Formula; Symmetry; Functional; Energy of formation [eV/atom]
InGaSe2; R3m; DFT-LDA; -0.51